formula & case & functional & remark & result \\
\hline
neutral Ru atom interacting with a neutral Pt atom in vacuum & lowest electronic state found, relative to the separated-atom limit & scalar-relativistic ωB97M-V & not checked against measurements & interatomic potential at 0.9 Å 413.9 eV; interatomic potential at 1 Å 248.8 eV \\
neutral Ir atom interacting with a neutral Hg atom in vacuum & lowest electronic state found, relative to the separated-atom limit & scalar-relativistic ωB97M-V & not checked against measurements & interatomic potential at 0.45 Å 8065.6 eV; interatomic potential at 0.5 Å 5591.4 eV; interatomic potential at 0.6 Å 2891.9 eV; interatomic potential at 0.7 Å 1612.9 eV; interatomic potential at 0.8 Å 938.7 eV; interatomic potential at 0.9 Å 564.4 eV \\